| Formula | Case | Theory | Remark | Result |
|---|---|---|---|---|
| H-transfer step from adsorbed SiH3 to the Ru(0001) surface, SiH3* → SiH2* + H* | - | rev-vdW-DF2 | not checked against measurements | Δ_rE for separately adsorbed species -0.15 eV |
| the reaction CH2CHCH2* → CH2CCH2* + H* on Al-terminated θ-CuAl2(001) | - | rev-vdW-DF2 | not checked against measurements | Δ_rE for separately adsorbed species 0.39 eV |
| the reaction Ta(HN(CH3)2)(NH)* → Ta(NH)* + HN(CH3)2* on N-terminated ε-TaN(10-11) | - | RPBE//rev-vdW-DF2 | this method puts whole depositions too far uphill | Δ_rE for separately adsorbed species -0.18 eV |
| Al–ligand bond scission on Al-terminated Al3Ti(110) (Al(N(CH3)2)Cl2* → AlCl2* + N(CH3)2*) | - | r2SCAN+rVV10//rev-vdW-DF2 | this method puts whole depositions too far uphill | Δ_rE for separately adsorbed species 0.37 eV |
| elementary step MoOF* → MoF* + O* on N-covered Mo(110) with 7.1 preadsorbed N atoms per nm² | cell cross-section 1.12 nm^2 | RPBE//rev-vdW-DF2 | this method puts whole depositions too far uphill; the layer rearranges into a higher form than its reference, and a lower one may exist | Δ_rE for separately adsorbed species -0.70 eV |
| hydroxylated beta-Ga2O3 (010) surface with 5.8 terminal and 5.8 bridging OH groups per square nanometre | reaction O-GaMe2* → O-Ga(CH2)* + CH4 (hydrogen transfer between ligands; following O-H* + GaMe3 → O-GaMe2* + CH4; the grafted Ga is bonded to one O and one OH of the surface), periodic surface cell, 1.37 nm² | rev-vdW-DF2//r2SCAN+rVV10 | not checked against measurements; other bonds change too | energy change of reaction, final state = separated products 0.03 eV; reaction energy to the adsorbed products, before desorption -0.07 eV; desorption energy E_des (gaseous product) 0.10 eV |
| MoO(OH)(ads) → MoO2(ads) + H(ads) on Si-terminated tetragonal MoSi2(112) | - | rev-vdW-DF2 | this method puts whole depositions too far uphill | Δ_rE for separately adsorbed species -0.65 eV |
| H-transfer step from adsorbed CH3OH to the Co(0001) surface, CH3OH* → CH2OH* + H* | - | rev-vdW-DF2 | not checked against measurements | Δ_rE for separately adsorbed species 0.03 eV |